DFT results

ordered LuSe0.8S0.2 (I4/mmm) / OFR2 (remark: doubtful: it includes the strain energy of another functional's geometry) / enthalpy of formation: -1.74 eV/atom